First-principles data

Crystal & Space group & Case & Functional & Remark & Result \\
\hline
CaV2O6 & C2/m & Ta substituting for Ca, 25% Ta & DD-r²SCANH & doubtful: the k-mesh, or the interpolation on it, may be too coarse & calculated widest DOS gap near the Fermi level E$_F$ 1.327 eV; calculated ε(lowest unoccupied) − ε(highest occupied) 1.327 eV \\
Pd$_4$Ag$_3$ intermetallic & C2/m & - & GGA-PBEsol & - & density of states within about 0.4 eV of the Fermi energy 0.898 states/eV per atom \\